Simulation summary

Formula & Space group & Case & Method & Remark & Surface energy σ [J m-2] \\
\hline
BaSrBi & Imm2, No. 44 & (100) face, 7.7 Å slab & PET-MAD-S 1.6+D3(BJ) (machine-learned potential) & - & 0.5 \\
ZrTaCN & R3m, No. 160 & (11$\bar{2}$0) face, 8.0 Å slab & MS2 & doubtful: it includes the strain energy of another functional's geometry & 3.1 \\